Simulation summary

| crystal | space group | case | method | remark | density of states N(E) averaged over approximately E_F ± 0.4 eV [states/eV per atom] |
|---|---|---|---|---|---|
| 6R-TaS2 | - | point defect Ca_Ta (site 2 of 2), 1/8 substitution | HSE06 | - | 0.292 |
| Al2NbTi5C4 | P-3m1, no. 164 | - | HSE06 | - | 0.257 |
| La2BiS | R-3m | - | vdW-DF3-opt1 | - | 0.463 |
| YbAg2Si2 | I4/mmm | Pb substituting for Ag, 1 in 10 | rMS-RPBEl | doubtful | 0.241 |